r²SCAN run on polar orthorhombic (Pca21) Hf0.5Zr0.5O2, (111) film at -2% biaxial strain, one quasi-random Hf16Zr16O64 cell, uniform polarization reversal through the tetragonal structure (remark: the same calculation in r2SCAN+rVV10 missed its lab check; real films switch at far lower fields) finished: theoretical intrinsic coercivity from the steepest slope of the polarization-reversal path, forward = 10.6 MV/cm, intrinsic coercive field from the maximum slope of the switching path, backward = 11.3 MV/cm
LAK on r2SCAN geometries run on amorphous InGaZnO4, O atom (bonded to 1 In, 1 Ga and 2 Zn; 3.94 Å from the defect) at interstitial H (charge -1; as a hydroxyl; nearest metals Zn at 2.6 Å, Ga at 2.7 Å, In at 2.7 Å, Zn at 2.8 Å and Ga at 2.8 Å) (remark: such values missed their lab check; a learned potential made the glass; metals trap two of the electrons, and in HSE06 such forms are almost never as stable as charge +1; the sign means little, as η is near 1) finished: oxygen-17 quadrupolar coupling C_Q = -2.22 MHz
r2SCAN+rVV10 run on H2 on the bare (001) surface of TiSi2 in the C54 structure, non-dissociative adsorption, θ = 0.64 nm⁻² (remark: the thin slab distorts; the surface is metastable, as it has a lower form) finished: shortest interfacial H-Ti bond, adsorbate H to substrate Ti = 2.03 angstrom, largest Δd(H-H) on adsorption = 0.045 angstrom
ωB97X-D3(BJ) run on gaseous CoBr⁺, quartet, cation of: cobalt monobromide finished: zero-point energy EZP = 0.023 eV, harmonic frequency = 372 1/cm
transition-state theory on HSE06-D3(BJ)//r2SCAN+rVV10 run on hydroxylated m-ZrO2(-111) with 4.5 bridging OH/nm², reaction Zr(NMe2)4 → Zr(NMe2)3* + NMe2* (with further changes of bonds; Zr(NMe2)4 = tetrakis(dimethylamido)zirconium), 1.33 nm² supercell, gas pressure 10 Pa (remark: r2SCAN+rVV10 missed its lab check on sticking probabilities; a lower path may exist; includes a rearrangement of the surface; other bonds change too; with estimated vibrations) finished: log10 of the net rate per site in s⁻¹ at 150 °C, for this reaction in the absence of competing ones = -1.9, log10 of the net rate per site in s⁻¹ at 250 °C, for this reaction in the absence of competing ones = 1.0, log10 of the net rate per site in s⁻¹ at 350 °C, for this reaction in the absence of competing ones = 3.0, log10 of the net rate per site in s⁻¹ at 450 °C, for this reaction in the absence of competing ones = 3.8
HSE06 (relaxed in HSE06) run on interstitial H in amorphous In-Zn oxide (In:Zn = 1:3), 153-atom sample no. 1 (remark: a learned potential made the glass; not checked against measurements; the RPA puts such levels lower in energy; the trap may ionise in a larger cell) finished: CTL (+1/-1) depth from the CBM, most stable site at each charge = -0.53 eV
rev-vdW-DF2 on r2SCAN+rVV10 geometries run on vitreous Al2O3, reaction Al-O + H2O → Al-OH + H-O of one molecule with one Al-O bond, for cleavage of one 1.72 Å bond selected for a low transition-state energy, where the attacked Al has 4 O neighbors and the departing O has 3 Al neighbors, with angles of 127° and 148° to the bond at that O (remark: barely checked against measurements; a learned potential made the glass; other bonds change too; probably about 0.2 eV too low, to judge by coupled cluster on molecules; the search is unsure in glasses with a metal; includes the molecule's move from another atom, where it may react more easily; the attacked bond doesn't fully break; a higher saddle may lie on the way) finished: transition-state energy above the molecule's lowest state beside the bond = 0.58 eV
GGA-PBEsol run on a single Mo adatom on W(110) under 1.5% of biaxial compression (remark: not checked against measurements) finished: activation energy for adatom hopping along the easiest direction = 0.799 eV
ωB97M-V/C-PCM//B3LYP-D4 run on the aqueous cleavage of the Ge-Ge bond of GeF3-GeH3 (a cluster model of germanium) by water, 3 further explicit waters, in pure water, an alternative to the lowest path found, associative path (remark: this method missed its lab check; ωB97M-V's barriers for Ge and SiGe are far above those from measured etch rates) finished: free energy of activation ΔG_act (25 °C, max. rise from reactants or any prior minimum) = 198.2 kJ mol⁻¹
PBEsol on HSE06 geometries run on beta-Si3N4, (Mg(Si) + V(N)) complex, q = 0, S = 1/2, 3-fold coordinated N site with a mean Si–N distance of 1.73 Å, approximate Cs symmetry (remark: this charge is never the stable one) finished: net unpaired spin on all magnesium atoms combined = 0.11 electrons, net unpaired spin on all nitrogen atoms combined = 0.38 electrons, net unpaired spin on all silicon atoms combined = 0.51 electrons
r2SCAN+rVV10 run on Pt(111) with its terrace covered by 3.7 Br per nm², etch step *PtBr + *Br → PtBr2(g) (the Pt is an adatom, and takes Br from the terrace), 1.07 nm² supercell (remark: its electronic state is in doubt; other bonds change too; the saddle may be that of another motion) finished: ΔE_ZPE for the activation barrier = 0.00 eV
r2SCAN-D4/SMD//B3LYP-D4 run on aqueous oxidation of the Ge-Ge bond of Ge(GeH3)(SiH3)(OH)-GeH3 (a cluster model of SiGe) by HO2⁻, extra explicit H2O: 3, etchant: 1 mol/L, mechanism: one-step oxidation (remark: this method missed its lab check) finished: Gibbs free energy of association of the separated reactants into the reactant complex at 25 °C = 7.8 kJ mol⁻¹, Gibbs energy of the transition state relative to the separated reactants (2 Ge-O bonds form, Ge-Ge breaks, O-O breaks and H transfer, 25 °C) = 38.6 kJ/mol, free energy of the product complex with respect to the isolated reactants at 25 °C = -346.6 kJ mol⁻¹
r²SCAN run on diamond cubic Si (Fd-3m), interstitial Mg, charge +2, Td symmetry, atom: the defect's Mg, with 10 Si as neighbours finished: on-site force constant along the stiffest axis (all other atoms fixed) = 8.62 eV/Å², on-site force constant along the intermediate principal axis (all other atoms fixed) = 8.61 eV/Å², smallest eigenvalue of the on-site force-constant matrix with all other atoms held fixed = 8.59 eV/Å²
HSE06-D3(BJ)//r2SCAN+rVV10 run on a-HfO2 slab with 6.7 surface OH per nm², tetrakis(tert-butoxo)hafnium adsorbed on a full inhibitor layer of butylphosphonic acid (bound by BuPO3H2 + OH* → PC4H10O3* + H2O; 3.3 per nm²), less one molecule per cell,, surface cell area 1.19 nm² (remark: not checked against measurements; crowded by its periodic images; one patch of a glass that a learned potential made) finished: molecular ΔE_ads (negative for binding) = -1.32 eV
HSE run on substitutional N on the O site in amorphous Ga-Zn-O (Ga:Zn = 1:5), site mean (remark: a learned potential made the glass; not checked against measurements, and a related check on crystals missed) finished: E(1+/1−) - E_VBM = 1.43 eV
rev-vdW-DF2 run on cyclo-CCCH2CH2CH(O)CHCH2CH2 adsorbed on Ir(211) finished: nearest-neighbour O_ads–Ir_surf distance = 1.93 angstrom, nearest-neighbour C_ads–Ir_surf distance = 2.01 angstrom, O-C bond length of the adsorbed species = 1.43 angstrom, max. C-C bond length (adsorbate) = 1.55 angstrom
BEEF-vdW on rescaled rev-vdW-DF2 geometries run on Si adatom on Ru(10-10), lowest-energy site at a coverage of 1.4 Si/nm² (remark: the same calculation in rev-vdW-DF2 missed its lab check on pure metals) finished: adsorption energy (Si taken from solid Si, negative if exothermic) = -1.37 eV
r2SCAN+rVV10 run on NH2-terminated α-cristobalite SiO2(101) (4.9 NH2/nm²), reaction N-H* + HfCl4 → N-HfCl3* + HCl, surface cell area 1.63 nm² (remark: the slab has a lower form; the surface is metastable, as it has a lower form) finished: net Bader charge of the reacting H atom at the TS = 0.43 e, net Bader charge of the reacting Hf atom at the TS = 2.52 e, net Bader charge of the reacting Cl atom at the TS = -0.60 e
rev-vdW-DF2 run on Ni(iPr-dad)2 adsorbed on Ni(111), iPr-dad: 1,4-diisopropyl-1,4-diazabutadiene (remark: this method missed its lab check) finished: energy of adsorption (negative = exothermic) = -2.09 eV, formation energy relative to Ni(s), CH4(g), NH3(g) and H2(g) = 13.66 eV
PBE0-D3(BJ) run on gas-phase reaction GaCl2(OiPr) → GaCl2(OH) + propene (remark: not checked against measurements) finished: 298 K reaction enthalpy = 68.9 kJ mol⁻¹, reaction entropy change at 298 K, 1 bar = 175 J/(mol K)
r²SCAN run on monolayer MoS2, one impact of a neutral 15 eV Ar atom, incident along the normal, aimed at a point 0.1 Å from the middle of the widest gap between the top atoms, on a line that passes 1.73 Å from S at the top and 1.87 Å from S at the top, slab at 0 K, at the moment of the greatest force on the projectile (remark: not checked against measurements; one trajectory, not a mean) finished: potential energy with respect to the substrate at rest and the projectile at infinite separation = 8.49 eV
r²SCAN run on amorphous-phase Ga2O3, O atom (bonded to 3 Ga; 2.82 Å from the defect) at an O vacancy (charge +2; the missing O was bonded to 3 Ga; nearest metals Ga at 2.3 Å, Ga at 2.4 Å, Ga at 2.7 Å, Ga at 3.0 Å and Ga at 3.3 Å) (remark: not checked against measurements; a learned potential made the glass; without the cell's charged background, about 0.2 eV higher per unit of positive charge; with the core hole its sign may differ) finished: initial-state O 1s binding energy relative to the average for oxygen in the defect-free film = 0.55 eV, change in the atom's initial-state O 1s binding energy on introducing the defect = 0.71 eV
r2SCAN with HSE06 band edges run on InN, point defect Ni(In) (remark: a charge may not be stable; this method missed its lab check) finished: upper limit of the stable charge-state range = 3 e, lowest stable charge state = 0.00 e
GGA-PBEsol run on Mo (Im-3m), [110] compression with full transverse and shear relaxation (remark: not checked against measurements) finished: theoretical compressive strength at the first true-stress peak = 32.5 GPa, engineering compressive strain at the ideal compressive strength = 12 %
RPBE on rescaled rev-vdW-DF2 geometries run on Al substituting for one Si atom at a depth of 4.6 Å in Si-terminated NiSi2(111) (remark: the same calculation in rev-vdW-DF2 missed its lab check on pure metals) finished: substitutional formation energy E_form (Al supplied by solid aluminum, Si removed to solid silicon) = -0.74 eV
rev-vdW-DF2 run on CH2CC adsorbed on Si-terminated NbSi2(10-12) finished: net Bader charge of the adsorbate = -2.56 e, work function shift on adsorption at 1 adsorbate per 1.53 nm² = -0.19 eV, highest-frequency harmonic mode of the adsorbate = 3007 1/cm
r2SCAN+rVV10 run on glassy SiO_x at x = 1.5 (Si44O66 structural model), reaction Si-O + H2O → Si-OH + H-O of one molecule with one Si-O bond, cleavage of one 1.65 Å bond selected for a low-lying TS, attacked Si coordinated to 3 O and 1 Si, departing O to 2 Si, bond angle 121° at that O (remark: the glass is a bond-switching model) finished: ZPE correction to the energy of the reactant complex (relative to the isolated molecule and pristine glass) = 0.10 eV, ZPE correction to ΔE_rxn (relative to the separated gas molecule and glass) = 0.11 eV
ωB97M-V//ωB97X-D3(BJ) run on gaseous SnCl3(dmae), name: trichloro(2-dimethylaminoethoxo)tin finished: O 2p contribution to the orbital from which the electron is removed in vertical ionisation = 70 %, H 1s contribution to the orbital from which the electron is removed in vertical ionisation = 14 %, C 2p contribution to the orbital from which the electron is removed in vertical ionisation = 6 %, Cl 3p contribution to the orbital from which the electron is removed in vertical ionisation = 6 %, RMS radius of the orbital vacated by vertical ionization = 1.6 angstrom
GGA-PBEsol run on Σ93 (825)[11-2] symmetric tilt grain boundary in fcc Cu (remark: the same calculation in r2SCAN missed its lab check) finished: grain boundary energy = 0.940 J/m2
scalar-relativistic r2SCAN run on isolated Na⁰–W⁰ atom pair, lowest-energy electronic solution found, classical scattering integral over the repulsive part of the pair potential, W impact on Na at rest, energy as E_lab (remark: not checked against measurements) finished: nuclear stopping cross section per target atom at a projectile energy of 900 eV = 646 eV Å², nuclear stopping cross section per target atom at a projectile energy of 2699 eV = 1130 eV Å², nuclear stopping cross section per target atom at a projectile energy of 8997 eV = 1940 eV Å², nuclear stopping cross section per target atom at a projectile energy of 26990 eV = 2920 eV Å²
HSE run on one added water molecule (whole or as two hydroxyls) in amorphous In-Ga oxide (In:Ga = 1:1), mean over sites beside voids (remark: a learned potential made the glass; not checked against measurements, and a related check on crystals missed) finished: reaction energy for dissociation of the molecule into two hydroxyls = -0.35 eV
GGA-PBEsol run on (001)-oriented rock-salt SrO/BaO superlattice, 2/2 periodicity in cation planes, stress-free P4/nmm structure, pseudocubic frame with a ≤ b (remark: the same calculation in PBEsol on the r2SCAN+rVV10 structure missed its lab check) finished: optical relative permittivity parallel to a = 4.13, ε^∞_bb = 4.13, high-frequency relative permittivity parallel to the c axis = 4.07